When trigonal GaAl$_{7}$P$_{8}$ in P3m1 is calculated with PBEsol, the volume is 20 Å³/atom.
When cubic HfPt$_{3}$B in Pm-3m (using the HfRh$_{3}$B cell parameters) is calculated with HSE06, the lowest optical phonon at the zone centre (negative if imaginary) is -101.1 cm⁻¹.
We ran rev-vdW-DF2 on monoclinic K$_{4}$SnPbSe$_{2}$Te$_{2}$ in Pm (remark: doubtful: it includes the strain energy of another functional's geometry) and found that its formation energy is -0.8 eV/atom.
When cubic CoPdSi in F-43m is calculated with PBEsol, the volume is 13 Å³/atom.